DFT results

α-Al2O3, magnesium–magnesium defect pair (Mg_Al–Mg_Al), charge +1, spin 3/2, about C1 symmetry, nucleus: O with 4 Al at 1.87 to 2.04 Å, 2.49 Å from the atom with the most spin by HSE06 (remark: the ground state is unsure) -> isotropic hyperfine parameter a for ¹⁷O -6.48 MHz, anisotropic ¹⁷O hyperfine coupling constant b (A∥ = a + 2b) -9.37 MHz, electric quadrupole interaction constant eQV_zz/h of O-17 -1.21 MHz, quadrupolar asymmetry parameter ηQ 0.84, spin-up minus spin-down electron count in the atom's Voronoi cell 0.163 electrons, net s-electron spin within the atom's projector augmented-wave sphere 0.004 electrons
monoclinic HfO2 [P2_1/c], vacancy–strontium defect pair (V_O–Sr_Hf), charge +1, spin 1/2, on the O site with 3 Hf at a mean 2.08 Å, about C1 symmetry, nucleus: O with 3 Hf at 2.05 to 2.19 Å, 2.38 Å from the atom with the most spin by DD-PBE0 on HSE06 geometries (remark: this charge is never the stable one) -> isotropic hyperfine parameter a for ¹⁷O -35.7 MHz, anisotropic ¹⁷O hyperfine coupling constant b (A∥ = a + 2b) -39.4 MHz, electric quadrupole interaction constant eQV_zz/h of O-17 -3.77 MHz, spin-up minus spin-down electron count in the atom's Voronoi cell 0.239 electrons